First-principles data

Task: estimate the PBEsol result for the band of the Si-O stretch of OH bonded to Si (mixed with the motion of the slab's own bonds; the lower in wavenumber of 2 such; 4 modes per cell) at the reacting site before the step O-H* + O-Ru(C5H5)* → (O)2Ru* + CpH (earlier: RuCp2 binds at O-H and loses Cp as CpH) on a-SiO₂ surface at a coverage of 4.1 OH/nm² (cell covering 1.5 square nanometres) (remark: not checked against measurements; one small patch, and a learned potential made the glass; rough, from few k-points).
Answer: total in-plane IR intensity per cell (both components added) 1500 km/mol